## Ga7P2Bi2Sb3 (space group #160)
r2SCAN results
computed band gap: 0.0 eV

## gallia (Ga2O3) (space group #60)
DD-r2SCANH results
computed band gap: 5.4 eV
experimental value: Ga2O3 (C2/m): band gap 4.87 eV (single crystal)

## tantalum(V) oxide (Ta2O5) (space group #59)
r2SCAN+rVV10 results
computed band gap: 2.8 eV
experimental value: Ta2O5 (phase not stated): band gap 4.2 eV (300 K)

## HfTiSnO6 (space group #149), at 3 GPa
HISS results
computed band gap: 4.5 eV

## hexagonal lanthanum(III) oxide, -1% uniaxial strain along [1-100]
HSE06 results
computed band gap: 5.3 eV
experimental value: unstrained La2O3 (P-3m1): band gap 6.0 eV (indirect, approximate)

## CoCrN2 (space group P63mc)
PBEsol+DMFT results
computed band gap: 0.0 eV

## magnesium telluride (MgTe) (space group #136)
r2SCAN results
computed band gap: 3.1 eV
experimental value: MgTe (phase not stated): band gap 3.49 eV

## TiSnTe2Se2 (space group C2)
r2SCANh results
computed band gap: 0.8 eV